DFT results

compound	system	method	remark	segregation energy from a substitutional site in bulk RhAl (negative if bound) [eV]
substitutional Mn on the Al site at the Σ3 (112)[1-10] symmetric tilt grain boundary of CsCl-type RhAl	on an Al site at a distance of 1.3 Å from the grain boundary plane, 1 solute atom per 0.87 nm² of boundary	r2SCAN	not checked against measurements	-0.04